Simulation summary

crystal  space group  case  method  remark  result  measured
hcp Rh  P63/mmc  -  r²SCAN+rVV10  -  density of states within about 0.2 eV of the Fermi level 1.608 states/eV per atom  -
AgCaO2  P4/mmm  -  BLYP  -  density of states within about 0.2 eV of the Fermi level 0.338 states/eV per atom; mean Fermi velocity 5.501 10⁵ m/s  -
Ga2V6C  I4/mmm  -  DFT-LDA  doubtful: the cell's symmetry or starting geometry may have kept it from a lower structure  density of states within about 0.2 eV of the Fermi level 0.866 states/eV per atom  -
NiUSb2  P4/nmm  -  PBEsol+SOC  not the ground state  density of states within about 0.2 eV of the Fermi level 1.453 states/eV per atom; largest spin moment on one atom 1.263 μB; largest orbital moment on one atom, in size 2.098 μB  -
Bi  Pnma  at 2 GPa  DFT-LDA  doubtful  density of states within about 0.2 eV of the Fermi level 0.459 states/eV per atom  -
NiGe2  C2/m  +3% uniaxial deformation along [100]  vdW-DF-C09  -  density of states within about 0.2 eV of the Fermi level 0.350 states/eV per atom  -
GaNi5P  P4/mmm  +0.8% (100) biaxial strain  SCAN+rVV10  -  density of states within about 0.2 eV of the Fermi level 0.175 states/eV per atom  -
YCr2Si2  I4/mmm  -1% biaxial strain in the (001) plane  GGA-PBEsol  -  density of states within about 0.2 eV of the Fermi level 0.440 states/eV per atom; largest spin moment on one atom 1.776 μB; energy relative to the unstrained cell 2.354 meV/atom; mean in-plane stress, positive in tension -2.337 GPa  -
NiCe  Cmcm  -  WC  -  density of states within about 0.2 eV of the Fermi level 2.497 states/eV per atom; mean Fermi velocity 1.410 10⁵ m/s  -
Al4Cu5Pt  P3m1  under biaxial strain of -3.6% in the (0001) plane, other dimensions fixed  r2SCAN meta-GGA  -  density of states within about 0.2 eV of the Fermi level 0.280 states/eV per atom; energy relative to the unstrained cell 41.21 meV/atom; mean in-plane stress, positive in tension -14.94 GPa  -
Ni5Fe2Mn  Cmmm  -  DFT-LDA  -  density of states within about 0.2 eV of the Fermi level 1.084 states/eV per atom; spin polarisation near the Fermi level -6.63 %; largest spin moment on one atom 2.530 μB  -
In2Ag2MgSr  P-3m1  +1% (0001) biaxial strain  HSE06 hybrid DFT  -  density of states within about 0.2 eV of the Fermi level 0.376 states/eV per atom; mean in-plane stress, positive in tension 1.231 GPa  -
Ti2SC  P63/mmc  -  DFT-LDA  -  density of states within about 0.2 eV of the Fermi level 0.262 states/eV per atom  -
SnGeS3  P-31m  -  TASK  -  density of states within about 0.2 eV of the Fermi level 0.405 states/eV per atom  -
Mg3GaSn4  Pmmm  -  rMS-RPBEl  -  density of states within about 0.2 eV of the Fermi level 0.432 states/eV per atom  -
Ni2Fe3  P-3m1  constrained to the Al3Ni2 lattice  GGA-PBEsol  -  density of states within about 0.2 eV of the Fermi level 1.167 states/eV per atom; spin polarisation near the Fermi level -75.79 %; largest spin moment on one atom 2.854 μB  unstrained Fe0.6Ni0.4 (alloy, Fm-3m): ordered moment 2.44 μB (polycrystal, for Fe, 298 K, disordered, neutron scattering)